DFT results

1. ordered GaSe$_{0.625}$S$_{0.375}$ (P3m1), at 2 GPa: rVV10 mean atomic volume 23.2 Å3/atom